First-principles data

rev-vdW-DF2 predicts that CH2 adsorbed on Ru(0001) precovered with 5.9 Cl per nm² (1.02 nm² cell) has a shortest C–Ru bond length between adsorbate and surface of 2.05 angstrom, a shortest H–Ru bond length between adsorbate and surface of 1.79 angstrom and a longest C–H bond in the adsorbed species of 1.23 angstrom.